| Formula | System | Method | Remark | Result |
|---|---|---|---|---|
| β-gallium oxide | Li_Ga, q = -2 defects at 1x10^20 cm^-3 on fourfold (tetrahedral) Ga sites, ignoring scattering from mobile carriers | HSE06 (partly with r²SCAN force constants) + T-matrix and Boltzmann transport | the same calculation in r2SCAN missed its lab check on dopants that give free carriers; the defect's scattering is probably a little low; the change in the bonds probably reaches beyond the atoms calculated | average phonon-defect scattering rate at 1.5 THz 1.4 ns⁻¹; average phonon-defect scattering rate at 2 THz 4.6 ns⁻¹; average phonon-defect scattering rate at 3 THz 20 ns⁻¹; average phonon-defect scattering rate at 4 THz 69 ns⁻¹; average phonon-defect scattering rate at 6 THz 110 ns⁻¹ |
| 4H-silicon carbide | Pt_Si, 4H polytype, hexagonal silicon site, q = -1, 3 unpaired spins, without phonon-carrier scattering, defect density 1e20 cm⁻³ | PBEsol (partly with r²SCAN force constants) + T-matrix and Boltzmann transport | the same calculation in r2SCAN missed its lab check on dopants that give free carriers; the defect's scattering is probably a little low; leaves out scattering by the defect's spin or reorientation; from a small supercell, whose images affect the defect strongly | average phonon-defect scattering rate at 2 THz 11 ns⁻¹; average phonon-defect scattering rate at 3 THz 1000 ns⁻¹; average phonon-defect scattering rate at 4 THz 76 ns⁻¹; average phonon-defect scattering rate at 6 THz 43 ns⁻¹; average phonon-defect scattering rate at 8 THz 92 ns⁻¹; average phonon-defect scattering rate at 12 THz 100 ns⁻¹ |